Simulation summary

Calculations on BaAuS6 (space group No. 2) with r2SCAN+rVV10 yield a quadrupole coupling size (Au) of 369 MHz and a highest NQR line (Au) of 188 MHz.
Calculations on La5Ni2Sb (space group I4/mcm) with DFT-r2SCAN yield a quadrupole coupling size (Sb) of 27.6 MHz and a highest NQR line (Sb) of 8.29 MHz.